Computed values

At the r2SCAN+U level, HfV2O6 (C2/m) shows a mean atomic volume of 13.6 Å³ per atom.